When the insertion of Al(OH) into the H$_3$Si–SiH$_3$ bond is calculated with ωB97M-V (PySCF, def2-TZVPD), the barrier to insertion is 151.21 kJ/mol, the reaction energy E$_{rxn}$ is -49.06 kJ/mol and the singlet-triplet energy difference of the attacking reactant is 329.61 kJ/mol.

When a Σ5(310) CSL boundary in W decorated with Cl at interstice no. 3 is calculated with r²SCAN (our DFT code, relaxing), the segregation energy per defect is -3.54 eV, the γ$_{GB}$ is -1.15 J m⁻² and the excess volume ΔV/A is 1.47 Å.

When a-Ti$_{0.50}$Si$_{0.50}$/Si (contact sample 6, dopant: Ga_Si, plane 4, site 1, NN: 4 Si) is calculated with r²SCAN (VASP, relaxed), the E$_{seg}$ (bulk → site) is -0.377 eV, the electron barrier height shift is 0.667 eV and the dopant-induced volume change ΔV is 1.47 Å³.

We ran PET-MAD (a learned potential) on oxygen on a monolayer of Li on Ti(0001) and found that its adsorption energy of oxygen at a coverage of 1/4 ML is -7.05 eV, its differential O chemisorption energy (1/4 → 1/2 ML) is -7.19 eV, its differential adsorption energy of oxygen on going from 1/2 to 1 monolayer is -7.01 eV and its O–surface stretching frequency at 1/4 ML is 372 1/cm.

We ran PET-MAD (a learned potential) on Mo Σ5(310) GB (C_i at site 1, C_i at site 2, O_Mo at the expanded site) and found that its segregation energy per defect is -1.51 eV and its excess volume ΔV/A is 1.63 Å.

When oxygen on Al(111) at -4.9% strain is calculated with r²SCAN (VASP, four layers), the adsorption energy of oxygen at a coverage of 1/4 ML is -4.50 eV, the differential O chemisorption energy (1/4 → 1/2 ML) is -4.49 eV, the differential adsorption energy of oxygen on going from 1/2 to 1 monolayer is -4.79 eV and the O–surface stretching frequency at 1/4 ML is 434 1/cm.

When Si hopping along Si²⁺-O-C(for Si³⁺) at a Si(110)/SiO2 interface, model D (across 12: Si-O-Si 134°) is calculated with PET-MAD (a learned potential), the form. energy w.r.t. the atom in c-Si is 2.61 eV and the energy after the jump minus energy before is -1.07 eV.

We ran PET-MAD (a learned potential) on Σ9(114) Cu with O_i at GB site 1 and found that its segregation energy per defect is -0.628 eV, its γ$_{GB}$ is 0.313 J m⁻² and its excess volume ΔV/A is 0.480 Å.

We ran r2SCAN meta-GGA on wide sample 6 of the contact of amorphous Ti$_{0.50}$Si$_{0.50}$ on silicon with Si replaced by Sb at plane 4, site 6 (4 Si neighbours) and found that its dopant-induced volume change ΔV is 6.73 Å³, its energy remaining after the dopant is removed is 0.00092 eV and its magnitude of the irreversible volume change left after dopant removal is 0.049 Å³.

We ran ωB97M-V (PySCF, basis: jun-cc-pV(Q+d)Z) on H$_2$(HO)Si–OH and found that its Si-O bond energy is 5.646 eV and its net energy change for the reaction with atomic F is -1.198 eV.

We ran PET-MAD (a learned potential) on O hopping along Si⁰-Si²⁺-SiH2(for O) at a thick Si(001)/SiO2 interface, model F (entry 52: Si-Si 2.33 Å, Si-O-Si 155°) and found that its energy after the jump minus energy before is -0.375 eV and its migration barrier height ΔE$_m$ is 2.02 eV.

When S replacing Ge in layer 1 at an amorphous Ti$_{0.62}$(Si,Ge)0.38 contact to Si$_{0.5}$Ge$_{0.5}$ (sample 4, site 3, nearest neighbours: 4 Ti, 1 Ge, 1 Si) is calculated with a tunnelling model on r²SCAN (VASP, relaxed), the base-10 logarithm of the contact resistivity in Ω·cm² is -8.97.

When a Σ5(310) CSL boundary in Mo decorated with C at interstice no. 1 is calculated with PET-MAD (a learned potential), the segregation energy per defect is -2.15 eV, the γ$_{GB}$ is -0.555 J m⁻² and the excess volume ΔV/A is 0.377 Å.

When O hopping along Si⁰-Si²⁺-O at a Si(001)/SiO2 interface, model B (entry 8: Si-Si 2.35 Å, Si-O-Si 137°) is calculated with PET-MAD (a learned potential), the energy after the jump minus energy before is 5.73 eV and the migration barrier height ΔE$_m$ is 5.86 eV.

We ran a tunnelling model on r²SCAN (our DFT code, on VASP's structure) on Si$_{0.5}$Ge$_{0.5}$ contacted by amorphous Ti$_{0.33}$(Si,Ge)0.67 (sample 3) with P in place of Ge at site 3 of plane 2 (neighboring atoms: 1 Ge, 3 Si) and found that its base-10 logarithm of the contact resistivity in Ω·cm² is -9.50.

When oxygen on Ti(0001) at -3% strain is calculated with r²SCAN (VASP), the adsorption energy of oxygen at a coverage of 1/4 ML is -6.29 eV, the differential O chemisorption energy (1/4 → 1/2 ML) is -5.83 eV, the differential adsorption energy of oxygen on going from 1/2 to 1 monolayer is -5.11 eV, the work function change at 1/4 ML is -0.17 eV and the O–surface stretching frequency at 1/4 ML is 482 1/cm.

We ran PET-MAD (a learned potential) on a Σ17(223) grain boundary in Cu with Si in hole 1 and Si in hole 2 and its tight atom taken out and found that its segregation energy per defect is -0.377 eV, its γ$_{GB}$ is 0.747 J m⁻² and its excess volume ΔV/A is 1.02 Å.

We ran PET-OMATPES (a learned potential, grain ang: 20, relaxed ang: 14) on a Σ11(113) grain boundary in Co with N in hole 1 and found that its segregation energy per defect is -0.174 eV, its γ$_{GB}$ is 0.298 J m⁻² and its excess volume ΔV/A is 0.434 Å.

We ran r²SCAN (VASP, relaxed) on one nitrogen atom moving along the C-O-Si⁴⁺ linkage (one Si⁴⁺ replaced by C) in the amorphous SiO$_2$ network (model A, across 1, 119° Si-O-Si angle) and found that its form. energy w.r.t. the atom in c-Si is 1.53 eV, its energy after the jump minus energy before is 0.809 eV and its migration barrier height ΔE$_m$ is 2.36 eV.

When the Ga-doped a-Ti$_{0.50}$(Si,Ge)0.50/Si$_{0.5}$Ge$_{0.5}$ interface (sample 9, dopant on Si site 1 in layer 1, coordination 1 Ti + 2 Ge + 2 Si) is calculated with r²SCAN (VASP, relaxed), the E$_{seg}$ (bulk → site) is -0.842 eV, the electron barrier height shift is 0.0989 eV and the dopant-induced volume change ΔV is -1.13 Å³.

When O adsorbed on monolayer Rh on Au(111) is calculated with PET-MAD (a learned potential), the adsorption energy of oxygen at a coverage of 1/4 ML is -4.08 eV, the differential O chemisorption energy (1/4 → 1/2 ML) is -3.43 eV, the differential adsorption energy of oxygen on going from 1/2 to 1 monolayer is -2.63 eV and the O–surface stretching frequency at 1/4 ML is 389 1/cm.

We ran HSE06 hybrid DFT on the S jump along Si(0)-Si(2+)-O in model B of the SiO$_2$/Si(001) interface (entry 45, with Si-Si distance 2.33 Å and Si-O-Si angle 149°) and found that its form. energy w.r.t. the atom in c-Si is -0.752 eV, its energy after the jump minus energy before is 2.46 eV and its migration barrier height ΔE$_m$ is 2.70 eV.

We ran r2SCAN meta-GGA on the As-doped a-Ti$_{0.62}$(Si,Ge)0.38/Si$_{0.5}$Ge$_{0.5}$ interface (sample 3, dopant on Si site 1 in layer 1, coordination 3 Ti + 2 Ge + 1 Si) and found that its dopant-induced volume change ΔV is 2.03 Å³, its energy remaining after the dopant is removed is 0.0019 eV and its magnitude of the irreversible volume change left after dopant removal is 0.16 Å³.

When Sb in a void of the film (site 2, with 4 Zr and 5 Si as neighbours) at a contact of amorphous Zr0.50Si0.50 on Si, sample 2 is calculated with a tunnelling model on HSE06 with spin–orbit coupling, the base-10 logarithm of the contact resistivity in Ω·cm² is -8.90.

When In replacing Ge in layer 1 at an amorphous Ti$_{0.62}$(Si,Ge)0.38 contact to Si$_{0.5}$Ge$_{0.5}$ (sample 3, site 3, nearest neighbours: 3 Ti, 1 Ge, 2 Si) is calculated with HSE06 (VASP, unrelaxed), the E$_{seg}$ (bulk → site) is -0.479 eV and the electron barrier height shift is 0.0807 eV.

We ran OrbMol (a learned potential, on PBE0 structures) on the insertion of P(NH$_2$) into the H$_3$Si–GeH$_3$ bond and found that its barrier to insertion is 13.39 kJ/mol, its reaction energy E$_{rxn}$ is -208.19 kJ/mol and its singlet-triplet energy difference of the attacking reactant is 3.10 kJ/mol.

We ran CCSD(T) at the basis limit on the insertion of Al(NH2) into H3C-SiH3 and found that its barrier to insertion is 151.88 kJ/mol, its reaction energy E$_{rxn}$ is -95.62 kJ/mol and its singlet-triplet energy difference of the attacking reactant is 251.27 kJ/mol.

When oxygen adsorbed on Pt(111) strained by +3% is calculated with BEEF-vdW (Quantum ESPRESSO, free layers: 2, k points: 12, layers: 4), the adsorption energy of oxygen at a coverage of 1/4 ML is -1.25 eV, the differential O chemisorption energy (1/4 → 1/2 ML) is -0.836 eV, the differential adsorption energy of oxygen on going from 1/2 to 1 monolayer is 0.122 eV and the work function change at 1/4 ML is 0.23 eV.

We ran r2SCAN meta-GGA on the Sb dopant occupying Si site 1 in plane 1 of an amorphous Pt$_{0.50}$Si$_{0.50}$ contact to Si (2 Pt and 2 Si nearest neighbors, sample 2) and found that its dopant-induced volume change ΔV is 11.5 Å³, its energy remaining after the dopant is removed is 0.0025 eV and its magnitude of the irreversible volume change left after dopant removal is 0.16 Å³.

When a Σ27(552) Mo GB with one S_Mo at the large-volume site and another at the small-volume site is calculated with r²SCAN (our DFT code, relaxing), the segregation energy per defect is -2.18 eV, the excess volume ΔV/A is 1.13 Å and the resistance-area product is 1.206 fΩ m².

When a Σ3(111) grain boundary in Mo with O in hole 1 is calculated with PET-MAD (a learned potential), the segregation energy per defect is -2.36 eV and the excess volume ΔV/A is 0.385 Å.

We ran the mean of r²SCAN and BEEF-vdW on oxygen on a monolayer of Ni on Cu on Ni(111) at +4.1% strain and found that its adsorption energy of oxygen at a coverage of 1/4 ML is -2.78 eV, its differential O chemisorption energy (1/4 → 1/2 ML) is -1.90 eV, its differential adsorption energy of oxygen on going from 1/2 to 1 monolayer is -0.376 eV, its O–surface stretching frequency at 1/4 ML is 467 1/cm and its energy cost of switching the first and second atomic layers with O on the surface is 0.39 eV atom⁻¹.